Computed values

Crystal  Theory  Remark  Theoretical insulator gap [eV]
a-Ta0.7Dy0.3O2.2/4H-SiC  dielectric-dependent PBE0  a learned potential made the glass; 4f levels left out  5.837
a-Sc0.6Zr0.4O1.7/MoS2 monolayer  dielectric-dependent PBE0  a learned potential made the glass; this method failed its lab check  5.636
a-La0.7Si0.3O1.65/MoS2 monolayer  dielectric-dependent PBE0  a learned potential made the glass; this method failed its lab check  6.031
a-Al0.9Si0.1N1.03/4H-SiC  dielectric-dependent PBE0  a learned potential made the glass  3.735
a-YO0.91N0.39/GaN  dielectric-dependent PBE0  a learned potential made the glass  3.440
amorphous CaO on monolayer MoSe2  dielectric-dependent PBE0  a learned potential made the glass; this method failed its lab check  4.768
a-Si3N4/SiGe  dielectric-dependent PBE0  a learned potential made the glass; this method failed its lab check  4.655
a-Sc0.7Al0.3O1.5/SiGe3  dielectric-dependent PBE0  a learned potential made the glass; this method failed its lab check  6.298
a-Y0.7Hf0.3O1.2N0.3/GaN  dielectric-dependent PBE0  a learned potential made the glass  4.435
a-Tm2O3/WS2 monolayer  dielectric-dependent PBE0  a learned potential made the glass; this method failed its lab check; 4f levels left out  5.656
a-Al2Zr2O7/3C-SiC  dielectric-dependent PBE0  a learned potential made the glass; this method failed its lab check  6.334
a-GeO2/InAs  dielectric-dependent PBE0  a learned potential made the glass; this method failed its lab check  6.645
a-Si0.7Al0.3O1.35N0.34/GaN  dielectric-dependent PBE0  a learned potential made the glass  7.264
amorphous Si0.7Al0.3O1.59N0.18 on monolayer MoS2  dielectric-dependent PBE0  a learned potential made the glass; this method failed its lab check  8.083
a-MgO/InGaAs2  dielectric-dependent PBE0  a learned potential made the glass; this method failed its lab check  5.660
a-Sc0.9Y0.1O1.5/4H-SiC  dielectric-dependent PBE0  a learned potential made the glass  5.958
a-Ga0.9Lu0.1O1.09N0.27/GaN  dielectric-dependent PBE0  a learned potential made the glass  3.997
a-La0.6Be0.4O1.3/GaSb  dielectric-dependent PBE0  a learned potential made the glass; this method failed its lab check  5.745
a-Ta0.8Mg0.2O1.34N0.57/GaN  dielectric-dependent PBE0  a learned potential made the glass  3.915
a-Ge0.7Si0.3O1.71N0.19/4H-SiC  dielectric-dependent PBE0  a learned potential made the glass  6.298
a-Mg0.9Y0.1O1.05/4H-SiC  dielectric-dependent PBE0  a learned potential made the glass  5.675
a-Tm0.8Nb0.2O1.7/InP  dielectric-dependent PBE0  a learned potential made the glass; this method failed its lab check; 4f levels left out  5.314
a-Al0.8Sn0.2O1.6/GaN  dielectric-dependent PBE0  a learned potential made the glass  5.485
a-Ge0.9Mg0.1O1.9/Ga2AsP  dielectric-dependent PBE0  a learned potential made the glass; this method failed its lab check  6.280
a-AlO0.33N0.78/WS2 monolayer  dielectric-dependent PBE0  a learned potential made the glass; this method failed its lab check  4.364
a-B2O3/Ga2AsP  dielectric-dependent PBE0  a learned potential made the glass; this method failed its lab check  10.384
amorphous Ga2Ti2O7 on GaN  dielectric-dependent PBE0  a learned potential made the glass  5.362
amorphous In0.8Ga0.2O1.5 on InP  dielectric-dependent PBE0  a learned potential made the glass; this method failed its lab check  2.798
a-Nd0.7Al0.3O1.5/GaN  dielectric-dependent PBE0  a learned potential made the glass; 4f levels left out  5.720
a-B0.8Hf0.2O1.37N0.15/GaN  dielectric-dependent PBE0  a learned potential made the glass  7.990
a-Be0.7Nb0.3O1.45/Si  dielectric-dependent PBE0  a learned potential made the glass; this method failed its lab check  6.040
amorphous Sc0.9Nd0.1O1.5 on GaN  dielectric-dependent PBE0  a learned potential made the glass; 4f levels left out  5.832